First-principles data

formula & symmetry & system & functional & remark & result \\
\hline
Ga5Al3As4Sb4 & Cm & Sn substituting for Sb (site 1 of 4), 1 in 8 & r2SCAN+D3(BJ) & doubtful: the moment doesn't fit the electron count, so bands are partly filled on this k-mesh & total magnetization of the cell 0.556 μB; maximum local spin moment 0.079 μB \\
monoclinic La$_{2}$Ni$_{2}$O$_{5}$ & No. 15 & $\mathrm{P_{O}}$ (4-fold site), 1 out of 20 & HSE06 hybrid DFT & - & total magnetization of the cell 1 μB; maximum local spin moment 0.265 μB \\
orthorhombic indium(I) bromide & No. 63 & $\mathrm{Cd_{In}}$, 1 out of 12 & HSE06 hybrid DFT & - & total magnetization of the cell 1 μB; maximum local spin moment 0.193 μB \\
tetragonal LuBi$_{2}$O$_{4}$I & No. 123 & $\mathrm{Cd_{Lu}}$, 1 out of 4 & r2SCAN meta-GGA & doubtful & total magnetization of the cell 0.549 μB; maximum local spin moment 0.085 μB \\
orthorhombic C$_{3}$N & No. 65 & neutral $\mathrm{C_{N}}$, calculated in a cell of 32 atoms & HLE16 & doubtful: the moment doesn't fit the electron count, so bands are partly filled on this k-mesh & total magnetization of the cell 0.552 μB; maximum local spin moment 0.342 μB \\
monoclinic Cs$_{2}$NiP$_{2}$S$_{6}$ & No. 14 & $\mathrm{Ba_{Cs}}$, 1 out of 8 & r2SCAN+rVV10 & - & total magnetization of the cell 7 μB; maximum local spin moment 1.415 μB \\
monoclinic CaGe$_{2}$O$_{5}$ & - & $\mathrm{Mg_{Ge}}$ (6-fold site), 1 out of 8 & DFT (PBEsol) & - & total magnetization of the cell 2 μB; maximum local spin moment 0.524 μB \\
zinc aluminate spinel & No. 227 & $\mathrm{Zr_{Zn}}$, 1 out of 8 & PBEsol+SOC & doubtful: the moment doesn't fit the electron count, so bands are partly filled on this k-mesh & total magnetization of the cell 1.478 μB; maximum local spin moment 1.024 μB; maximum absolute m$_{orb}$ over all atomic sites 0.070 μB \\